Calculated properties

Formula, Symmetry, Case, Functional, Remark, CBM effective mass [mₑ]
bismuth sulphide (Bi₂S₃), -, "freestanding sheet, εxx = +6%, other strain components zero, x ∥ shortest lattice vector", DFT-PBEsol, -, 0.14
Bi₃InS₃Se₃, No. 160, "+2% equibiaxial strain in (001), other strain components zero", DFT (LDA), -, 0.18
HTaO3, R-3, -, RPBE, -, 0.73
BiAsSe2Te, -, "sheet, -1% biaxial strain in its plane", DFT-PBE, -, 0.09
K₂NbO₆Sb, No. 25, -, DFT-PBEsol, -, 0.25
CdMgS₄Zn₂, No. 38, "+3.6% equibiaxial strain in (010), other strain components zero", DFT-r2SCAN, -, 0.19
rocksalt rubidium bromide, No. 225, uniaxial strain ∥ [001]: -2%, PBE+D3(BJ), -, 0.37
alpha-aluminum(III) oxide, No. 167, "(0001) biaxial strain, ε = -1.2%", optB88-vdW, -, 0.38
Mg₅O₆Zn, No. 12, "(001) biaxial strain, ε = -2.4%", DFT-PBEsol, -, 0.34
ZrSiC2, P3m1, -, DFT-PBEsol, doubtful, 0.63
C₄Si₃Sn, No. 215, "(111) biaxial strain, ε = +0.5%", GFN1-xTB (tight binding), -, 0.52
HfO₆Si₂, No. 21, under +2.4% shear between [100] and [001], DFT-PBE, -, 0.59
CdMg₃S₆Zn₂, No. 156, -, DFT-r2SCAN, -, 0.23
S₅Se₃Zr₄, No. 8, -, DFT-r2SCAN, -, 0.26
AlAsB₃N₃, No. 25, -, PBE+D3(BJ), -, 0.55
Ba2BiTaO6, R-3, -3% biaxial strain in the (0001) plane, DFT-PBEsol, -, 0.51